Computed values

* SnSi5 (space group I-4m2): r2SCAN formation energy 0.06 eV atom⁻¹